Simulation summary

Formula  Space group  Method  Lowest ω_opt(Γ) (< 0 if imaginary) [1/cm]
PbSe  P63/mmc  PBEsol  35.24